Calculated properties

| Crystal | Symmetry | Functional | Remark | Result |
|---|---|---|---|---|
| ZrNi9Al2 | P4/mmm | r²SCAN | metallic, and in good metals electrons carry most of the heat | B/G 2.09; v_l 6.32 km/s; transverse sound velocity 3.41 km/s; Debye velocity 3.81 km/s; Debye temperature 502 K; theoretical minimum κ_L 1.4 W m⁻¹ K⁻¹ |
| BaIr2P2 (barium iridium phosphide) | I4/mmm, tetragonal | r²SCAN | - | PDOS(E_F) of barium 5d orbitals per eV per atom of Ba 0.68; PDOS(E_F) of iridium 5d orbitals per eV per atom of Ir 0.36; PDOS(E_F) of phosphorus 3p orbitals per eV per atom of P 0.31 |